amorphous InGaZnO4 with 6.9 OH per nm², surface In atom (bonded to 4 O, and to 2 F of the adsorbate; 1.3 Å below the adsorbate-free surface's top heavy atom) beside intact adsorbed MoF6, coverage 0.86 per nm² by HSE06 ΔSCF on r2SCAN+rVV10 geometries (remark: its lab check passed, but had no case like this; one small patch, and a learned potential made the glass; the surface is metastable, as it has a lower form; its calibration, in a metal, may not carry over; at best metastable, as a reacted form is lower; a bond of the surface opens) → core-level In 3d5/2 binding energy (from the vacuum level of the adsorbate-free surface, calibrated to one measured line) 449.84 eV